At the r2SCAN meta-GGA level, InGeO3 [C2/c] shows a bulk modulus of 98 GPa.